Ag2LiBr3 [Cc, #9] by r2SCAN+rVV10 → effective mass of holes in the c direction 1.4 m0, hole effective mass along b 2.3 m0, effective mass of holes normal to the (100) plane 2.6 m0
Sr2Te3O8 [C2/c, #15] by DFT-r2SCAN → hole effective mass mh* at 14° to the [10−1] axis 8.5 m0, hole effective mass along b 17 m0
PdCd2K3F9 [P-3m1, #164] by DFT-r2SCAN → effective hole mass parallel to the ab plane 2.1 m0
C22H14O3 [P-1, #2] by r2SCAN+rVV10 → effective hole mass along a direction 8 degrees from the crystallographic b axis 4.6 m0, hole effective mass mh* at 13° to the [10−1] axis 24 m0
SnK4Te2Se2 [Pnma, #62] by r2SCAN+rVV10 → hole eff. mass (a direction) 0.82 m0, hole effective mass along b 2.4 m0, effective mass of holes in the c direction 3.1 m0
Sm2LaCs3Te6 [C2/m, #12] by r2SCAN+rVV10 → hole eff. mass (a direction) 0.47 m0, hole effective mass along b 0.47 m0, mh* (⊥ ab plane) 2.7 m0
C10H21Br2N3 [P21, #4] by r2SCAN+rVV10 → hole effective mass mh* at 11° to the [101] axis 30 m0, hole effective mass along b 31 m0
VLaSrO4 [Cc, #9] by r2SCAN+U → hole effective mass mh* at 2° to the [101] axis 2.0 m0, hole effective mass mh* at 2° to the [10−1] axis 3.6 m0, hole effective mass along b 34 m0
C18H18O [P21, #4] by r2SCAN+rVV10 → hole effective mass along b 7.8 m0
C14H4N4F6 [P-1, #2] by r2SCAN+rVV10 → hole effective mass along b 0.86 m0, hole effective mass mh* at 10° to the [10−1] axis 15 m0
UBi2Cs2S6 [C2/m, #12] by r2SCAN+rVV10 → hole eff. mass (a direction) 9.0 m0
Sr2LaF7 [P3m1] by DFT-r2SCAN → effective mass of holes in the c direction 2.3 m0
CaNaSb [P-62m, #189] by r2SCAN+rVV10 → effective hole mass parallel to the ab plane 1.9 m0, effective mass of holes in the c direction 0.22 m0
BiPS4 [P21/c, #14] by r2SCAN+rVV10 → hole effective mass mh* at 12° to the [10−1] axis 3.3 m0, hole effective mass mh* at 16° to the [101] axis 3.5 m0, hole effective mass along b 3.9 m0
SnB4O7 [Pmn21] by DFT-r2SCAN → hole eff. mass (a direction) 1.6 m0, hole effective mass along b 1.8 m0, effective mass of holes in the c direction 1.9 m0
Cr9In7S24 [Cm, #8] by DFT-r2SCAN → effective mass of holes in the c direction 1.1 m0, effective mass of holes normal to the (100) plane 16 m0